First-principles data

Compound & Case & Method & Result \\
\hline
the second transition state in the aqueous cleavage of the Si-O bond of Si(OH)3-OSi(OH)3 (a cluster model of SiO2) by H2O2 (keeping its O-O bond) & 3 further explicit waters, etchant at 1 mol/L, associative path; at this point: H transfer & B3LYP-D4/C-PCM & Si–O_LG distance (LG: leaving group) 1.865 Å; magnitude of the imaginary wavenumber 579 1/cm \\
activated complex of the gas-phase reaction in which Si2H6 silylates Hf(CH3O)4 to yield Hf(CH3O)3(SiH3) and SiH3OCH3 & singlet path & ωB97X-D3(BJ) & Si-O distance (forming bond) 1.77 Å; MBO of the forming Si–O bond 0.76 \\
third transition state in the aqueous cleavage of the Si-O bond of Si(NHSiH3)(OSiH3)(OH)-OSiH3 (a cluster model of silicon oxynitride) by H3PO4 & 3 further explicit waters, etchant at 1 mol/L, associative path; at this point: Si-O breaks & B3LYP-D4/C-PCM & Si–O_LG distance (LG: leaving group) 2.317 Å; magnitude of the imaginary wavenumber 105 1/cm \\
the first transition state in the aqueous cleavage of the Si-O bond of SiF3-OH by OH⁻ & 3 further explicit waters, etchant at 1 mol/L, associative path; at this point: Si-O forms and 2 H transfers & B3LYP-D4/C-PCM & Si–O_LG distance (LG: leaving group) 1.599 Å; magnitude of the imaginary wavenumber 835 1/cm; Si-O distance (forming bond) 2.022 Å; ∠(forming bond, bond to LG) 90 ° \\
fourth intermediate in the aqueous cleavage of the Si-O bond of Si(OSiH3)2F-OSiH3 (a cluster model of SiO2) by NH3 & 3 further explicit waters, etchant at 1 mol/L, associative path; at this point: adduct & B3LYP-D4/C-PCM & Si–O_LG distance (LG: leaving group) 1.965 Å; d(Si–N) of the new bond 1.962 Å; angle between the newly bound group and the leaving group at the reaction center 85 ° \\
the first intermediate in the aqueous cleavage of the Si-O bond of Si(OH)3-OAl(OH)3⁻ (a cluster model of a silicate of Al) by HF & 3 further explicit waters, etchant at 1 mol/L, associative path; at this point: adduct & B3LYP-D4/C-PCM & Si–O_LG distance (LG: leaving group) 1.630 Å; d(Si–F) of the new bond 1.858 Å; angle between the newly bound group and the leaving group at the reaction center 90 ° \\
second intermediate (Int2) for H2PO4⁻ attack on Si(OSiH3)F2-OSiH3 (a cluster representing SiO2) leading to Si–O bond rupture in water & 3 further explicit waters, etchant at 1 mol/L, associative path; at this point: adduct & B3LYP-D4/C-PCM & Si–O_LG distance (LG: leaving group) 1.716 Å \\
transition state (TS) of Si(OCH3)3(CH2CH2CH3)(g) + Si(NH2)4(g) → Si(NH2)(OCH3)2(CH2CH2CH3)(g) + Si(NH2)3(OCH3)(g) & singlet path, step 2 of 2; second reactant: a molecular model of an amino group; surface modeled: silicon nitride & ωB97X-D3(BJ) & interatomic distance R(Si-O) for the bond cleaved during the reaction 2.63 Å; Mayer bond order of the Si–O bond broken in the reaction 0.10; interatomic distance R(Si-N) for the bond cleaved during the reaction 2.13 Å; Mayer bond order of the Si–N bond broken in the reaction 0.48; Si–N distance (bond formed in the reaction) 1.77 Å; Mayer bond index of the Si-N bond that the reaction creates 1.02 \\
the first transition state in the aqueous cleavage of the Si-O bond of Si(OH)3-OSi(OH)3 (a cluster model of SiO2) by acetic acid & 3 further explicit waters, etchant at 1 mol/L, associative path; at this point: Si-O forms & B3LYP-D4/C-PCM & Si–O_LG distance (LG: leaving group) 1.653 Å; magnitude of the imaginary wavenumber 92 1/cm; Si-O distance (forming bond) 2.125 Å; ∠(forming bond, bond to LG) 83 ° \\
intermediate that forms as HCl cleaves the Si–O bond of an aqueous Si(OH)2F-OSi(OH)3 cluster representing SiO2 & 3 further explicit waters, etchant at 1 mol/L, its parts already together, associative path; at this point: adduct & B3LYP-D4/C-PCM & Si–O_LG distance (LG: leaving group) 1.839 Å; d(Si–Cl) of the new bond 2.277 Å; angle between the newly bound group and the leaving group at the reaction center 179 ° \\
gas-phase TS connecting the reactants CH3CH2OH and cyclo[OSiH2OSiH2OSiH2] with the product CH3CH2OSiH2OSiH2OSiH2OH & singlet path; second reactant: a molecular model of a siloxane ring of three Si; surface modeled: silica & ωB97X-D3(BJ) & Si-O distance (forming bond) 1.80 Å; MBO of the forming Si–O bond 0.76 \\
second intermediate in the aqueous cleavage of the Si-O bond of Si(OH)2F-OSi(OH)3 (a cluster model of SiO2) by water (helped by NH3) & 3 further explicit waters, etchant at 1 mol/L, associative path; at this point: adduct & B3LYP-D4/C-PCM & Si–O_LG distance (LG: leaving group) 1.746 Å \\